Bi2HgO4 (C2/m) by r²SCAN+rVV10 → bulk modulus 50 GPa
Fe4Ni5Al10(211) surface (I4/m), treated as non-magnetic by PBEsol → γ_surf 2.26 J/m²
CoRuGa2 (Fm-3m) by r2SCAN → bulk modulus 186 GPa
Ba6Mg19Al4 (F-43m) by r2SCAN → V/N 28.5 Å3/atom
Ta3N2 (R-3c) by r2SCAN → magnetic moment per atom 0.00 μB/atom
Ta3InC2 (P6_3/mmc) by r²SCAN+rVV10, with faces that a learned potential relaxed and DFT didn't → 5 nm particle formation energy from slabs optimized with a machine learning potential rather than DFT -0.314 eV per atom
Hf(SeO3)2 (Pa-3) by r²SCAN+rVV10 → V/N 16.4 Å3/atom
CsTi3Bi4Se (P6/mmm) by r²SCAN+rVV10 → V/N 29.4 Å3/atom
Ni5CuGe3 (P6_3/mcm) by r2SCAN → V/N 11.7 Å3/atom
Ti2Fe4BeAl (P4/mmm) by r2SCAN → formation enthalpy -0.11 eV per atom
BiAlS3 (Pm) by r²SCAN+rVV10 → magnetic moment per atom 0.00 μB/atom
In2AlN3 (Cmc2_1) by HSE06 → computed band gap 2.10 eV
Lu2C (P-3m1) by r2SCAN → computed band gap 0.00 eV
RbHf4N5 (R-3m) by r2SCAN → formation enthalpy -1.68 eV per atom
GaHfSe3 (R3m) by r²SCAN+rVV10 → computed smallest direct band-gap energy Eg,dir 1.46 eV
NiPt2GaSb2 (P63/mmc) by r2SCAN → shear modulus of elasticity 46 GPa, Young's modulus 124 GPa
NaScSe2(10-17) surface (R-3m) by r2SCAN → γ_surf 0.47 J/m²
MgS2Br4 (P21212) by r²SCAN+rVV10 → formation enthalpy -0.70 eV per atom
Ir3Se6Br2 (R-3) by r2SCAN → V/N 20.8 Å3/atom
MoCoGe (F-43m) by r2SCAN → calculated density 8.61 g/cc, formation energy with respect to competing phases 125 meV/atom, cohesive energy per atom 4.74 eV per atom, N(EF) 1.06 per eV per atom
Ba2MgCl6 (P-3) by HSE06 → computed band gap 6.85 eV
rocksalt ZrC(100) surface (Fm-3m), slab: large by RPBE → oxygen adsorption energy calculated with the RPBE functional -0.06 eV
Ga2Se2S (R3m), (0001) surface by r²SCAN+rVV10 (remark: may be polar) → γ_surf 0.22 J/m²
Hf5Pt2Cu3In3Sn2 (Cm) by r²SCAN+rVV10 → bulk modulus 131 GPa